Simulation summary

According to harmonic transition-state theory on r2SCAN+rVV10//rev-vdW-DF2, the elementary step O3* + * → O2* + O* on Ni(111) (remark: the same calculation in rev-vdW-DF2 missed its lab check on barriers; it probably has a faster way to split; no saddle, as the path falls straight to the products; further bonds break past the saddle) has a log10 kb (s⁻¹ per site, unit coverages) at 300 °C of -9.8. At the r2SCAN on HSE06 geometries level, technetium at the gallium position in monoclinic Ga2O3 (charge +3, spin 1/2, on the Ga site with 4 O at a mean 1.84 Å, about Cs symmetry, nucleus: Tc with 4 O at 1.73 to 1.76 Å, part of the defect and with the most spin) shows a Voronoi spin population of the atom of 0.676 electrons. At the r2SCAN+rVV10 level, tellurium at the selenium position in GeAsSe (Pnna, orthorhombic) (remark: this charge state isn't settled) shows a closest tellurium–germanium distance, charge state -2 of 2.56 angstrom and an off-center displacement of Te (charge state -2) of 0.18 angstrom. According to PW6B95-D3(BJ)//ωB97X-D3(BJ), the gas-phase protolysis Ni(CH2CHCH2)Cp + CH3CH(CH3)OH → Ni(CH3CH(CH3)O)Cp + CH3CHCH2 (remark: the same calculation in ωB97M-V missed its lab check on transition metals' reaction enthalpies) has a heat of reaction ΔH at 298 K of 6.2 kJ mol⁻¹. At the r²SCAN level, an O atom (bonded to 1 In and 3 Zn; 3.05 Å from the defect) at an O vacancy (charge +2; the missing O was bonded to 1 In and 3 Zn; nearest metals Zn at 2.2 Å, Zn at 2.4 Å, Zn at 2.4 Å, In at 2.6 Å and Zn at 3.1 Å) in amorphous In-Zn oxide (In:Zn = 1:3) (remark: such values missed their lab check; a learned potential made the glass) shows a ¹⁷O NMR quadrupolar coupling parameter C_Q of 3.00 MHz and an asymmetry parameter of the nuclear quadrupole interaction of 0.88. At the rev-vdW-DF2 on r2SCAN+rVV10 geometries level, one He atom in glassy GeSe2 (lowest-energy solute site in one amorphous cell, centred 3.28 Å from the nearest atom of the solute-free host, minimum solute–host separation r(He–Se) = 3.29 Å) (remark: not checked against measurements; a learned potential made the glass) shows an incorporation energy E_inc (free-gas reference, negative means bound) of -0.03 eV. At the DD-PBE0 on HSE06 geometries level, Ga on Al's site next to interstitial Cu in alpha-Al2O3 (R-3c) (charge +3, spin 1, about C1 symmetry, nucleus: Cu with 6 O at 1.90 to 1.92 Å and 1 Al at 2.28 Å, part of the defect and with the most spin) shows a Voronoi spin population of the atom of 1.045 electrons. According to LDA, a bilayer of GaSe-type Ga2SSe (S-Ga-Ga-Se from the bottom) in AbbA CaaC stacking (stacking listed bottom to top, anions in uppercase) (remark: not checked against measurements) has a calculated bandgap of 1.7 eV. According to HSE06, beryllium at the boron position adjacent to interstitial hydrogen in BN (F-43m, cubic) (-1 charge state, S = 1/2, near-C3v symmetry) (remark: this charge is never the stable one) has a net unpaired spin on all boron atoms combined of 0.14 electrons, a net unpaired spin on all beryllium atoms combined of 0.01 electrons, a net unpaired spin on all hydrogen atoms combined of 0.48 electrons and a net unpaired spin on all nitrogen atoms combined of 0.38 electrons. According to r2SCAN-D4/SMD//B3LYP-D4, the wet-chemical step in which aqueous OH⁻ breaks the Si-Cl bond on post-halogen-etch silicon (modeled as the cluster Si(SiH3)3-Cl) (extra explicit H2O: 6, etchant: 1 mol/L, pathway: direct, no adduct) (remark: this method missed its lab check; rough, as its top isn't a saddle) has an activation free energy at 25 °C (largest rise from the reactants or any earlier minimum) of 30.6 kJ mol⁻¹ and a log10 of the per-bond transition state theory rate in s⁻¹ at 25 °C in 1 M etchant of 7.4. At the PBEsol on HSE06 geometries level, tantalum at the zirconium position adjacent to yttrium at the zirconium position in monoclinic ZrO2 (P21/c, monoclinic) (charge -1, spin 1/2, about C1 symmetry, nucleus: O with 3 Zr at 2.12 to 2.30 Å and 1 Ta at 2.19 Å, 2.19 Å from the atom with the most spin) shows an isotropic hyperfine interaction with the oxygen-17 nucleus of 0.95 MHz, an A_dip(¹⁷O) (A∥ = A_iso + 2A_dip) of -3.34 MHz, an oxygen-17 quadrupole coupling constant (QCC) of -1.26 MHz and a Voronoi spin population of the atom of 0.037 electrons. At the HSE06//r2SCAN+rVV10 level, MgO(111) (hydroxylated, initial bridging OH: 13.1 nm⁻², OH replaced by Cl: 13.1 nm⁻²) (simulation cell with a 0.92 nm² cross-section parallel to the surface) (remark: a rebuilt layer, which a real surface needn't reach) shows a vacuum-level shift ΔE_vac from the unmodified surface, with the slab-interior potential as reference of 4.33 eV. At the transition-state theory on rev-vdW-DF2//r2SCAN+rVV10 level, the ligand transfer O* + CF4 → O-CF3* + F*, which hands F to a top Ti atom (originally bonded to 5 O) on pristine (101) facet of anatase TiO2 (simulation cell with a 1.55 nm² cross-section parallel to the surface) (remark: not checked against measurements) shows a log10 of the rate per vacant site in s⁻¹ for barrier crossing from the gas phase, 1 Torr and 150 °C of -22.6, a log10 of the rate per vacant site in s⁻¹ for barrier crossing from the gas phase, 1 Torr and 250 °C of -17.8, a log10 of the rate per vacant site in s⁻¹ for barrier crossing from the gas phase, 1 Torr and 350 °C of -14.5, a log10 k_ads→TS (s⁻¹) at 150 °C, adsorbed state as reactant of -14.2, a log10 k_ads→TS (s⁻¹) at 250 °C, adsorbed state as reactant of -9.2 and a log10 k_ads→TS (s⁻¹) at 350 °C, adsorbed state as reactant of -5.7. According to optB88-vdW//rev-vdW-DF2, the reaction Al(N(CH3)2)2* → Al(N(CH3)2)* + N(CH3)2* on Al/Cu-terminated η2-CuAl(001) (axes b < c < a) (remark: the same calculation in rev-vdW-DF2 missed its lab check; the barrier may be too low, as DFT didn't follow the whole path) has an activation energy (Ea) relative to the adsorbed reactant state of 1.23 eV. At the PBE0-D3(BJ)/SMD//B3LYP-D4 level, the aqueous cleavage of the Y-O bond of Y(OH)2(H2O)-OSi(OH)3 (a cluster model of a silicate of Y) by HF with H3O⁺ (3 further explicit waters, etchant at 1 mol/L, its parts already together, a path on which the metal first binds the new group) (remark: this method missed its lab check; the metal has fewer neighbors than in many solids, so may react far more easily than its film; the metal may hold too few waters; ωB97M-V's barriers on metals are below measured ones; forms with a further bridge, which can be much lower, were left out) shows a per-bond log10 TST rate (rate in s⁻¹) for 1 M preassociated etchant at T = 25 °C of 5.2. According to r²SCAN, Ni diffusion within the Σ5 symmetric tilt grain boundary with (310) boundary plane and [001] tilt axis in fcc Rh (remark: this method missed its lab check) has an E_seg relative to the most stable bulk Rh site (negative = bound) of -0.15 eV.